Simulation summary

monoclinic SnGeSiSe6 in P2 | PBEsol (remark: doubtful) | reciprocal of the direction-averaged inverse hole effective mass 0.234 m_e
orthorhombic Ba2CaTi3O9 in Cmmm, +1.2% shear, axes [001] and [100] | r2SCAN (remark: doubtful) | reciprocal of the direction-averaged inverse hole effective mass 1.189 m_e
monoclinic CaZn3O4 in Pm | PBE | reciprocal of the direction-averaged inverse hole effective mass 0.764 m_e | isotropic shear modulus μ (Hill approximation) 30.50 GPa | modulus of elasticity (Hill average) 83.67 GPa
tetragonal CsPbClBr2 in P4/mmm, -4.5% [100] uniaxial strain, lateral dimensions fixed | LDA | reciprocal of the direction-averaged inverse hole effective mass 0.087 m_e | energy difference ΔE with respect to the unstrained lattice 18.96 meV atom⁻¹ | σ (uniaxial, tension positive) -3.914 GPa